DFT results

TaPd3(100) surface (Pmmn), slab thickness = 6.8 Å by HSE06 → WF 4.74 eV